Computed values

| formula | symmetry | method | result |
|---|---|---|---|
| ordered Mg0.5Hg0.5Te | P3m1 | B1WC | calculated energy band gap 1.08 eV |
| SrPb3O4 | I4mm | HLE16 | calculated minimum vertical band gap 3.393 eV |